First-principles data

[r2SCAN-D4/SMD//B3LYP-D4] aqueous oxidation of the Ge-Ge bond of Ge(SiH3)2(OH)-GeH3 (a cluster model of SiGe) by HO2⁻, 3 additional explicit water molecules, 1 M etchant, single-step oxidation (remark: this method missed its lab check; the change with temperature is unreliable; ωB97M-V's barriers for Ge and SiGe are far above those from measured etch rates): log10 of the reaction rate per bond in 1/s from the Eyring equation at 80 °C with 1 M etchant = 6.1
[LC-ωPBE-D3(BJ)/SMD//B3LYP-D4] the aqueous cleavage of the Si-H bond of SiH(SiH3)2-H (a cluster model of silicon) by water (helped by NH3), 3 further explicit waters, etchant at 1 mol/L, associative path (remark: this method missed its lab check; the change with temperature is unreliable): log10 of the reaction rate per bond in 1/s from the Eyring equation at 80 °C with 1 M etchant = -2.1
[r2SCAN-D4/SMD//B3LYP-D4] Si-N cleavage by F⁻(aq) + NH₄⁺(aq) in Si(NHSiH₃)₂(OH)-NHSiH₃ (SiN cluster model), with 3 extra water molecules treated explicitly, 1 mol L⁻¹ preassembled etchant, via an associative pathway (remark: this method missed its lab check; the change with temperature is unreliable; a lower path may exist; ωB97M-V's Si-N barriers are far below those from measured etch rates): log10 of the Eyring rate constant per bond (s⁻¹) at 80 °C and 1 M preassociated etchant = -0.2
[LC-ωPBE-D3(BJ)/SMD//B3LYP-D4] the aqueous cleavage of the Si-O bond of Si(OSi(OH)3)F2-OSi(OH)3 (a cluster model of SiO2) by HF, 3 further explicit waters, etchant at 1 mol/L, associative path (remark: this method missed its lab check; the change with temperature is unreliable): log10 of the reaction rate per bond in 1/s from the Eyring equation at 80 °C with 1 M etchant = 5.2
[LC-ωPBE-D3(BJ)/SMD//B3LYP-D4] aqueous cleavage of the Si-O bond of Si(CH3)3-OSi(CH3)2(OSi(CH3)3) by acid hydrolysis with H3O⁺, reactants plus 3 explicit H2O, etchant conc. 1 M, direct non-adduct route (remark: this method missed its lab check; the change with temperature is unreliable; probably too high, as the hydronium must stay beside the bond): log10 of the reaction rate per bond in 1/s from the Eyring equation at 80 °C with 1 M etchant = -1.6, log10 of the reaction rate per bond in 1/s from the Eyring equation at 160 °C with 1 M etchant = -0.4
[LC-ωPBE-D3(BJ)/SMD//B3LYP-D4] aqueous oxidation of the Si-H bond of Si(OSiH3)(SiH3)2-H (a cluster model of silicon's native oxide) by H2O2, 1 M etchant, +3 explicit H2O, multi-step oxidation (remark: this method missed its lab check; the change with temperature is unreliable): log10 of the reaction rate per bond in 1/s from the Eyring equation at 80 °C with 1 M etchant = -10.2
[r2SCAN-D4/SMD//B3LYP-D4] cleavage of the Ge–Si bond by aqueous OH⁻ in the Ge(GeH₃)(SiH₃)(OH)-SiH₃ cluster model of SiGe, explicit solvation by 3 further H2O, 1 mol dm⁻³ etchant, by an associative mechanism (remark: this method missed its lab check; the change with temperature is unreliable; ωB97M-V's barriers for Ge and SiGe are far above those from measured etch rates): log10 of the reaction rate per bond in 1/s from the Eyring equation at 80 °C with 1 M etchant = -0.8
[r2SCAN-D4/SMD//B3LYP-D4] Hf–O bond cleavage by HCl in the hafnium silicate cluster model HfF₃-OSi(OH)₃ in aqueous solution, explicit solvation by 3 extra waters, 1 molar etchant in preassociated form, bond from metal to entering group formed first (remark: this method missed its lab check; the change with temperature is unreliable; the metal has fewer neighbors than in many solids, so may react far more easily than its film; the metal may hold too few waters; ωB97M-V's barriers on metals are below measured ones; forms with a further bridge, which can be much lower, were left out): log10 of the Eyring rate constant per bond (s⁻¹) at 80 °C and 1 M preassociated etchant = 8.5
[ωB97M-V/C-PCM//B3LYP-D4] the aqueous oxidation of the Si-Si bond of SiH2(OH)-Si(SiH3)(GeH3)2 (a cluster model of SiGe) by H2O2, 3 further explicit waters, etchant at 1 mol/L, multistep oxidation (remark: this method missed its lab check; the change with temperature is unreliable): log10 of the reaction rate per bond in 1/s from the Eyring equation at 80 °C with 1 M etchant = -2.3
[DLPNO-CCSD(T)/CBS//B3LYP-D4 plus ωB97M-V/SMD solvation] the aqueous cleavage of the Si-O bond of SiH2(OH)-OSiH3 (a cluster model of hydrogen silsesquioxane) by HF with H3O⁺, 3 further explicit waters, etchant at 1 mol/L, its parts already together, associative path (remark: this method missed its lab check; the change with temperature is unreliable): log10 of the Eyring rate constant per bond (s⁻¹) at 80 °C and 1 M preassociated etchant = 1.4
[r2SCAN-D4/SMD//B3LYP-D4] cleavage of the Si–Ge bond by aqueous HF₂⁻ in the SiH(GeH₃)(OH)-GeH₃ cluster model of SiGe, explicit solvation by 3 further H2O, 1 mol dm⁻³ etchant, by an associative mechanism (remark: this method missed its lab check; the change with temperature is unreliable; a lower path may exist; ωB97M-V's barriers for Ge and SiGe are far above those from measured etch rates): log10 of the reaction rate per bond in 1/s from the Eyring equation at 80 °C with 1 M etchant = 4.7
[LC-ωPBE-D3(BJ)/SMD//B3LYP-D4] aqueous-phase silicon–carbon bond oxidation of Si(OH)₃-CH₃ (a model cluster for a low-dielectric-constant organosilicate) with H₂O₂ as the oxidant, 1 M etchant, +3 explicit H2O, multi-step oxidation (remark: this method missed its lab check; the change with temperature is unreliable): log10 of the reaction rate per bond in 1/s from the Eyring equation at 80 °C with 1 M etchant = -18.3
[LC-ωPBE-D3(BJ)/SMD//B3LYP-D4] acid attack by aqueous H₃O⁺ on the silicon nitride model cluster Si(NHSiH₃)₂(NH₂)-NH₂ with hydrolysis of its Si–N bond, explicit solvation by 3 further H2O, 1 mol dm⁻³ etchant, by an associative mechanism (remark: this method missed its lab check; the change with temperature is unreliable; the vibrations don't confirm a saddle; ωB97M-V's Si-N barriers are far below those from measured etch rates): log10 of the reaction rate per bond in 1/s from the Eyring equation at 80 °C with 1 M etchant = 9.0, log10 of the reaction rate per bond in 1/s from the Eyring equation at 160 °C with 1 M etchant = 9.1
[DLPNO-CCSD(T)/CBS//B3LYP-D4 plus ωB97M-V/SMD solvation] reaction Si(OH)₂F-OH + HF + H₃O⁺ (Si–O cleavage, aq), with 3 extra water molecules treated explicitly, 1 mol L⁻¹ preassembled etchant, via an associative pathway (remark: this method missed its lab check; the change with temperature is unreliable): log10 of the Eyring rate constant per bond (s⁻¹) at 80 °C and 1 M preassociated etchant = 3.5
[LC-ωPBE-D3(BJ)/SMD//B3LYP-D4] splitting of the silicon–bromine bond of SiH₂(SiH₃)–Br (a cluster mimicking silicon etched with a halogen) by HF₂⁻ in water, explicit solvation by 3 further H2O, 1 mol dm⁻³ etchant, by an associative mechanism (remark: this method missed its lab check; the change with temperature is unreliable; rough, as its top isn't a saddle): log10 of the reaction rate per bond in 1/s from the Eyring equation at 80 °C with 1 M etchant = 6.7
[DLPNO-CCSD(T)/CBS//B3LYP-D4 plus ωB97M-V/SMD solvation] H₃O⁺-assisted aqueous reaction of HF with the low-k SiOCH model cluster Si(CH₃)(OH)₂-OH that breaks the Si–O bond, with 3 extra water molecules treated explicitly, 1 mol L⁻¹ preassembled etchant, via an associative pathway (remark: this method missed its lab check; the change with temperature is unreliable): log10 of the Eyring rate constant per bond (s⁻¹) at 80 °C and 1 M preassociated etchant = 0.3